[r2SCAN+rVV10 with HSE06 band edges] P4/nmm LaOF(001)/Pa-3 ZnSe2(100) heterostructure: valence offset (film less substrate) = -2.29 eV, conduction offset (film less substrate) = 2.46 eV
[r2SCAN+rVV10 with HSE06 band edges] P-4m2 InGaP2(100) [zincblende (110)]/Pm-3m SrZrO3(100) heterostructure, coincidence cell 3: valence offset (film less substrate) = 2.30 eV, conduction offset (film less substrate) = -0.769 eV
[r2SCAN+rVV10 with HSE06 band edges] P-3m1 Sm2O2S(0001)/F-43m AlP(111)A heterostructure (remark: 4f levels left out): valence offset (film less substrate) = -1.90 eV, conduction offset (film less substrate) = -0.233 eV
[r2SCAN+rVV10 with HSE06 band edges] C2/c Bi2Se3O10(100)/Fd-3m Si(100) heterostructure: valence offset (film less substrate) = -3.08 eV, conduction offset (film less substrate) = 0.501 eV
[r2SCAN+rVV10 with HSE06 band edges] F-43m AlAs(110)/Cmcm Sr2Ta2O7(010) heterostructure: valence offset (film less substrate) = 3.86 eV, conduction offset (film less substrate) = 1.48 eV
[r2SCAN+rVV10 with HSE06 band edges] F-43m GaP(110)/Fdd2 Au2O3(010) heterostructure, coincidence cell 3: valence offset (film less substrate) = 0.674 eV, conduction offset (film less substrate) = 0.386 eV
[r2SCAN+rVV10 with HSE06 band edges] P4_2/mbc PdSe(110)/P4_2/mnm MgF2(110) heterostructure: valence offset (film less substrate) = 5.07 eV, conduction offset (film less substrate) = -3.65 eV
[r2SCAN+rVV10 with HSE06 band edges] F-43m GaAs(110) on Fm-3m CaO(100): valence offset (film less substrate) = 1.82 eV, conduction offset (film less substrate) = -2.19 eV
[r2SCAN+rVV10 with HSE06 band edges] I4_1/amd HfSiO4(100)/F-43m GaSb(110) heterostructure: valence offset (film less substrate) = -4.60 eV, conduction offset (film less substrate) = 2.07 eV
[r2SCAN+rVV10 with HSE06 band edges] P2_1/m TiS3(101)/Ia-3 In2O3(100) heterostructure, coincidence cell 2: valence offset (film less substrate) = 2.14 eV, conduction offset (film less substrate) = 0.626 eV
[r2SCAN+rVV10 with HSE06 band edges] Pnma YScO3(110)/P6_3mc ZnO(10-10) heterostructure: valence offset (film less substrate) = -1.25 eV, conduction offset (film less substrate) = 2.53 eV
[r2SCAN+rVV10 with HSE06 band edges] F-43m CdTe(110) on I41/amd CaCrO4(100): valence offset (film less substrate) = 3.18 eV, conduction offset (film less substrate) = 0.916 eV
[r2SCAN+rVV10 with HSE06 band edges] Fm-3m RbCl(110) on P213 ZrOS(110): valence offset (film less substrate) = -1.76 eV, conduction offset (film less substrate) = 1.05 eV
[r2SCAN+rVV10 with HSE06 band edges] F-43m SiC(110) on P63/mmc BN(0001): valence offset (film less substrate) = 0.316 eV, conduction offset (film less substrate) = -2.98 eV
[r2SCAN+rVV10 with HSE06 band edges] R-3m Sr2NBr(0001)/F-43m GaAs(111)B heterostructure, coincidence cell 2: valence offset (film less substrate) = -0.0183 eV, conduction offset (film less substrate) = 1.55 eV
[r2SCAN+rVV10 with HSE06 band edges] P63/m PrBr3(10-10) on P2/c GdTaO4(010) (remark: 4f levels left out): valence offset (film less substrate) = 1.17 eV, conduction offset (film less substrate) = -0.118 eV